With ωB97M-V//ωB97X-D3(BJ), we obtain for gas-phase negative ion formation via e⁻ + SiClBr → SiBr⁻ + Cl (remark: not checked against measurements) a thermodynamic threshold energy at 0 K of 3.25 eV.
Calculations on the gas-phase dissociative ionization e⁻ + SnMe3(NHMe) → SnMe3⁺ + NHMe + 2 e⁻ with r²SCAN-D4//ωB97X-D3(BJ) (remark: not checked against measurements) yield a thermodynamic threshold energy at 0 K of 9.09 eV.
Calculations on the GeCl2⁻/GeCl2(py) DEA channel (gas phase, intact pyridine as the neutral fragment) (py: pyridine) with ωB97M-V//ωB97X-D3(BJ) (remark: not checked against measurements) yield a thermodynamic threshold energy at 0 K of -0.46 eV.
With r²SCAN-D4//ωB97X-D3(BJ), we obtain for the gas-phase electron-impact dissociative ionization Co(CO)2(NO)(OH2) + e⁻ → CO⁺ + Co(CO)(NO)(OH2) + 2e⁻ (remark: not checked against measurements) a thermodynamic threshold energy at 0 K of 15.43 eV.